Simulation summary

Formula & Symmetry & Theory & Bulk modulus B [GPa] \\
\hline
YAM & P2$_{1}$/c, No. 14 & r²SCAN & 143 \\
palladium tin germanide (Pd$_{2}$SnGe) & P2$_{1}$/m, No. 11 & r²SCAN & 118 \\
titanium molybdenum gallium germanide (TiMoGa$_{2}$Ge$_{2}$) & F222, No. 22 & r²SCAN & 143 \\
potassium iron tungsten oxide (K$_{8}$FeW$_{3}$O$_{16}$) & P2/m, No. 10 & r2SCAN+U & 32 \\
MgRhIr2O8 & Immm & r²SCAN & 224 \\
antiperovskite Ca$_{3}$SnO & Pm-3m, No. 221 & r²SCAN & 60 \\
Rb$_{2}$Ba$_{3}$Si$_{4}$Te$_{4}$O$_{24}$ & R-3, No. 148 & r2SCAN+rVV10 & 103 \\
LuHf$_{2}$Pt$_{3}$Sn$_{2}$Bi & Imm2, No. 44 & r²SCAN & 133 \\
iridium copper hydride (IrCu$_{3}$H) & Imma, No. 74 & r²SCAN & 197 \\
Sb$_{8}$Se$_{9}$S$_{3}$ & P-1, No. 2 & r2SCAN+rVV10 & 26 \\
magnesium mercury selenide (MgHg$_{3}$Se$_{4}$) & P-43m, No. 215 & r2SCAN+rVV10 & 52 \\
Zr3Mo2Si3C & P63/mcm & r²SCAN & 193 \\
Cs$_{2}$AgTaTeS$_{3}$ & Cc, No. 9 & r2SCAN+rVV10 & 17 \\
Ni2Al2Si & P-3m1 & r²SCAN & 164 \\
lanthanum tin vanadium sulfide (La$_{6}$Sn$_{6}$V$_{5}$S$_{22}$) & P-1, No. 2 & r2SCAN+rVV10 & 59 \\
actinium hafnium niobium nitride (AcHf$_{2}$NbN$_{4}$) & R-3m, No. 166 & r²SCAN & 217 \\
scandium zirconium nitride (ScZr$_{2}$N$_{3}$) & P-3m1, No. 164 & r²SCAN & 246 \\
iridium tin silicide (Ir$_{2}$SnSi$_{2}$) & I4/mmm, No. 139 & r2SCAN+rVV10 & 168 \\
cobalt chromium oxide (Co$_{2}$Cr$_{3}$O$_{12}$) & R-3, No. 148 & r²SCAN & 43 \\
Th2ScBi2Se & P-3m1 & r2SCAN+rVV10 & 80 \\
barium zinc oxide (Ba$_{5}$Zn$_{3}$O) & P4/mmm, No. 123 & r2SCAN+rVV10 & 28 \\
La$_{2}$Rh intermetallic & R-3m, No. 166 & r²SCAN & 26 \\
PrAl3C3 & P-6m2, No. 187 & r²SCAN & 156 \\
Ba$_{2}$SiTe$_{4}$ & P2$_{1}$/m, No. 11 & r2SCAN+rVV10 & 26 \\
VPt$_{4}$Ag$_{3}$ intermetallic & R-3m, No. 166 & r²SCAN & 175 \\
Co5Ni4 & I4/mmm & r²SCAN & 224 \\
HgGe7V16O48 & P-1 & r2SCAN+U & 164 \\
yttrium silver tin telluride (YAg$_{4}$Sn$_{3}$Te$_{8}$) & R-3m, No. 166 & r²SCAN & 53 \\
V10FeAl & P-3m1 & r²SCAN & 138 \\
Ca3Zn3W2O12 & Ia-3d & r²SCAN & 122 \\
Cs2InCrF6 & Fm-3m & r²SCAN & 41 \\
lead tin oxide (PbSn$_{3}$O$_{8}$) & C2/c, No. 15 & r2SCAN+rVV10 & 183 \\